Simulation summary

r2SCAN run on TaC (Fm-3m), in shear on (001) along [110], other stresses relaxed (remark: past the first instability in r2SCAN) finished: deformation energy (21% strain in shear) = 279.9 meV/atom, deformation energy (24.5% strain in shear) = 369.1 meV/atom, deformation energy (25.7% strain in shear) = 400.3 meV/atom, deformation energy (28% strain in shear) = 460.3 meV/atom, deformation energy (31.5% strain in shear) = 546.5 meV/atom
r2SCAN run on disilicon dinitride oxide (Cmc21, No. 36), sinoite structure, axes c < b < a, in tension along [100], other stresses relaxed finished: elastic strain energy per atom under a tensile strain of 1% = 1.1 meV/atom, elastic strain energy per atom under a tensile strain of 2.5% = 6.8 meV/atom, elastic strain energy per atom under a tensile strain of 5% = 27.1 meV/atom, elastic strain energy per atom under a tensile strain of 7.5% = 60.7 meV/atom, elastic strain energy per atom under a tensile strain of 10% = 107.1 meV/atom, elastic strain energy per atom under a tensile strain of 12.5% = 165.7 meV/atom
r2SCAN run on ruthenium (P63/mmc, No. 194), periodically ordered alloy containing 1 Si_Ru per 16 Ru lattice sites, neutral Ru15Si cell of symmetry P-6m2, in tension along [0001], other stresses relaxed (remark: run without spin, though a magnetic state lies lower at the highest stress) finished: elastic strain energy per atom under a tensile strain of 11.2% = 203.5 meV/atom, elastic strain energy per atom under a tensile strain of 12.5% = 242.7 meV/atom, elastic strain energy per atom under a tensile strain of 15% = 311.8 meV/atom
r²SCAN+rVV10 run on carbon (P63/mmc, No. 194), graphitic structure, in shear on (10-10) along [-12-10], other stresses relaxed (remark: past the first instability in r2SCAN+rVV10) finished: deformation energy (35% strain in shear) = 1309.0 meV/atom, deformation energy (38.5% strain in shear) = 1509.1 meV/atom